Simulation summary

Si dangling bond bonded to three C atoms near the interface between nitrided SiO₂ and the polar faces of 4H-SiC, 0.7 Å into the 4H-SiC from interface 1, the Si face, (0001), of 4H-SiC against nitrided SiO2, total charge +1, reaction: Si-H + H on an anion → bare Si + H2
functional: HISS
remark: one path at one site in one model; the same calculation in HSE06 missed its lab check
forward energy barrier: 1.29 eV
ETS − EFS: 0.13 eV
EFS − EIS: 1.16 eV

V_O near the a-SiO₂/a-InGaZnO₄ interface, 0.7 Å into the amorphous InGaZnO4 from interface 2, total charge +1, reaction: H in the O vacancy → the vacancy + H on a nearby anion
functional: r²SCAN
remark: one path at one site in one model; the reactants have a lower arrangement; not checked against measurements
forward energy barrier: 1.27 eV

threefold-coordinated Si atom with three O neighbors and a dangling bond in the vicinity of the nitrided-SiO₂/Si(001) interface, 5.8 Å into the amorphous SiO2 from interface 1, total charge 0, reaction: Si• + H2 → Si-H + H
functional: HSE
remark: one path at one site in one model; this method missed its lab check
forward energy barrier: 0.38 eV
ETS − EFS: 0.21 eV
EFS − EIS: 0.17 eV